Crystal  Symmetry  System  Functional  Remark  Result  experiment
Sr2ZrRuO6  C2/m, no. 12  -  GGA-PBE  -  unit cell dimension a 9.888 angstrom; length of lattice vector b 5.715 angstrom; unit-cell edge length c 5.755 angstrom; volumetric mass density 5.804 g/cc; average nearest-neighbor distance ⟨d_NN⟩ 2.123 angstrom; cell angle beta (conventional cell) 125.4 degrees  -
RbF  -  freestanding sheet  GGA-PBEsol  doubtful  reciprocal of the direction-averaged inverse hole effective mass 1.742 mₑ  -
ordered Ga0.8Al0.2P  Imm2, no. 44  -1.5% biaxial strain in the (010) plane, other dimensions held  GGA-PBE  -  conduction-band effective mass 0.39 mₑ  -
sphalerite-type CdSe  -  -  PBEsol+D3(BJ)  -  incompressibility 59 GPa  CdSe (P63mc): bulk modulus 53 GPa